At the r2SCAN level, an Al interstitial in trigonal lithium metaniobate (remark: a lower state may be missing) shows an unpaired electron number in the q = +2 state of 1.
According to r2SCAN, Na replacing Ti in cubic strontium titanium trioxide in No. 221 has an unpaired electron number in the q = -1 state of 0.0, an unpaired electron number in the q = -2 state of 1 and an unpaired electron number in the q = -3 state of 0.0.
At the r2SCAN level, Hf replacing B in cubic boron monophosphide shows an unpaired electron number in the q = +1 state of 0.0, an unpaired electron number in the q = 0 state of 1 and a local magnetic moment on the Hf atom in charge state 0, within its PAW sphere of 0.14 μB.
According to r2SCAN, Na replacing Ta in LiNbO3-type lithium metatantalate has an unpaired electron number in the q = +4 state of 0.0, an unpaired electron number in the q = +3 state of 1, an unpaired electron number in the q = +2 state of 0.0, an unpaired electron number in the q = -1 state of 1, an unpaired electron number in the q = -2 state of 0.0 and an unpaired electron number in the q = -4 state of 0.0.
According to r2SCAN, Au replacing Ge in ordered Ge0.25Si0.75 in No. 115 (an ordered alloy) (remark: the spin is unsure) has an unpaired electron number in the q = 0 state of 1, an unpaired electron number in the q = -1 state of 0.0 and a local magnetic moment on the Au atom in charge state 0, within its PAW sphere of 0.12 μB.
At the r2SCAN level, an Al interstitial in BN (boron nitride) in No. 216 (remark: the spin is unsure; a lower state may be missing; the guest may have taken a host atom's site) shows an unpaired electron number in the q = +3 state of 0.0, an unpaired electron number in the q = +1 state of 0.0, an unpaired electron number in the q = 0 state of 1, an unpaired electron number in the q = -1 state of 0.0 and a local magnetic moment on the Al atom in charge state 0, within its PAW sphere of 0.03 μB.
At the r2SCAN level, interstitial Co in zinc-blende GaP in F-43m (remark: a lower state may be missing) shows an unpaired electron number in the q = +1 state of 2, an unpaired electron number in the q = 0 state of 1, an unpaired electron number in the q = -1 state of 0.0, a local magnetic moment on the Co atom in charge state +1, within its PAW sphere of 1.79 μB and a local magnetic moment on the Co atom in charge state 0, within its PAW sphere of 0.99 μB.
According to r2SCAN, Bi on Ga's site in β-Ga2O3 in C2/m (on the 4i site with 6 O neighbours at a mean 2.00 Å) has an unpaired electron number in the q = +2 state of 0.0, an unpaired electron number in the q = +1 state of 1, an unpaired electron number in the q = 0 state of 0.0 and a local magnetic moment on the Bi atom in charge state +1, within its PAW sphere of 0.15 μB.
At the r2SCAN level, interstitial Ta in α-AlF3 in R-3c (remark: a lower state may be missing; the spin is unsure) shows an unpaired electron number in the q = +5 state of 0.0, an unpaired electron number in the q = +4 state of 1, an unpaired electron number in the q = +2 state of 1, an unpaired electron number in the q = +1 state of 2, an unpaired electron number in the q = 0 state of 1 and an unpaired electron number in the q = -1 state of 0.0.
At the r2SCAN level, As replacing Ga in ordered Ga0.125Al0.875N in No. 8 (an ordered alloy) shows an unpaired electron number in the q = +2 state of 0.0, an unpaired electron number in the q = 0 state of 0.0, an unpaired electron number in the q = -1 state of 1, an unpaired electron number in the q = -2 state of 0.0 and a local magnetic moment on the As atom in charge state -1, within its PAW sphere of 0.27 μB.
At the r2SCAN level, a Fe interstitial in ordered Hf0.5Zr0.5O2 in No. 2 (an ordered alloy) (remark: a lower state may be missing) shows an unpaired electron number in the q = +4 state of 4, an unpaired electron number in the q = +3 state of 3, an unpaired electron number in the q = 0 state of 2, an unpaired electron number in the q = -1 state of 1, an unpaired electron number in the q = -2 state of 0.0 and a local magnetic moment on the Fe atom in charge state +4, within its PAW sphere of 3.12 μB.
At the r2SCAN level, Ti on Al's site in wurtzite AlN in P63mc (remark: the spin is unsure) shows an unpaired electron number in the q = +1 state of 0.0, an unpaired electron number in the q = 0 state of 1, an unpaired electron number in the q = -1 state of 2, a local magnetic moment on the Ti atom in charge state 0, within its PAW sphere of 0.84 μB and a local magnetic moment on the Ti atom in charge state -1, within its PAW sphere of 1.48 μB.